Calculated properties

Formula, Case, Method, Remark, Result
amorphous Ga-Zn oxide (Ga:Zn = 5:1), "Ga atom (bonded to 4 O and 1 H; to 4 O without the defect; 1.87 Å from the defect) at interstitial H (charge -1; as H on metal; nearest metals Ga at 1.7 Å, Ga at 1.9 Å, Ga at 2.7 Å, Ga at 3.3 Å and Ga at 3.4 Å)", LAK on r²SCAN geometries, such values missed their lab check; a learned potential made the glass; usually not the lowest form at this charge, quadrupole interaction constant C_Q of the ⁷¹Ga nucleus 15.3 MHz
a-In-Ga-O (cation ratio In:Ga = 1:5), "Ga atom (bonded to 4 O at 1.81 to 1.92 Å), defect-free quenched configuration #8", DFT-r2SCAN, such values missed their lab check; a learned potential made the glass, quadrupole interaction constant C_Q of the ⁷¹Ga nucleus 21.0 MHz; η (EFG) 0.33
a-Ga-Zn-O (cation ratio Ga:Zn = 1:1), "Ga atom (bonded to 4 O; 3.40 Å from the defect) at an O vacancy (charge 0; the missing O was bonded to 1 Ga and 2 Zn; nearest metals Ga at 1.4 Å, Zn at 1.5 Å, Zn at 1.8 Å, Ga at 3.3 Å and Ga at 3.4 Å)", LAK on r²SCAN geometries, such values missed their lab check; a learned potential made the glass, quadrupole interaction constant C_Q of the ⁷¹Ga nucleus 13.4 MHz
Ga2O3 (amorphous), "Ga atom (with a share of the trapped electrons; neighbours O at 1.95, 1.97, 1.99 and 2.04 Å; nearest metal Ga at 2.44 Å; 2.59 Å from the defect) at interstitial H (charge -1; as a hydroxyl; nearest metals Ga at 2.4 Å, Ga at 2.6 Å, Ga at 3.0 Å, Ga at 3.4 Å and Ga at 3.4 Å)", DFT-r2SCAN, such values missed their lab check; a learned potential made the glass; metals trap two of the electrons; includes a lasting rearrangement of the glass, quadrupole interaction constant C_Q of the ⁷¹Ga nucleus -27.6 MHz; η (EFG) 0.63
amorphous phase of In-Ga-Zn-O with 1:4:1 cation stoichiometry, "Ga atom (with a share of the trapped electrons; neighbours O at 1.88, 1.94, 1.96 and 2.03 Å; nearest metal Ga at 2.57 Å; 4.29 Å from the defect) at interstitial H (charge -1; as a hydroxyl; nearest metals Ga at 2.4 Å, In at 2.4 Å, Ga at 2.5 Å, Zn at 2.6 Å and Ga at 2.7 Å)", LAK on r²SCAN geometries, "such values missed their lab check; a learned potential made the glass; metals trap two of the electrons, and in HSE06 such forms are almost never as stable as charge +1", quadrupole interaction constant C_Q of the ⁷¹Ga nucleus 9.0 MHz; η (EFG) 0.47